First-principles data

Compound & Space group & System & Theory & Calculated minimum vertical band gap [eV] \\
\hline
GeSi$_2$N$_4$ & P2$_1$/m & (010) facet, 5.9 Å thick film & rev-vdW-DF2 & 1.628 \\